Sm3Rh2Ge3 in Cmcm / r2SCAN (remark: 4f moments left out) / net magnetization 0.00 μB per atom
CuMnO2 in C2/m / r2SCAN+U / net magnetization 0.00 μB per atom